r2SCAN meta-GGA gives the (100) surface plane of CuZnS2 (copper zinc sulfide) (P-4m2, no. 115) a surface energy of 0.56 J/m².
VASP (PBEsol with hybrid band edges) gives CuGaS2 with 45% CuGaSe2, doped with 10^20.7 cm⁻³ Zn and 10^20.7 cm⁻³ Ag, grown at 950 °C with anion share 1 and copper share 1 a log10 of the holes per cm³ of 18.21 and a supersaturation of -0.197 eV.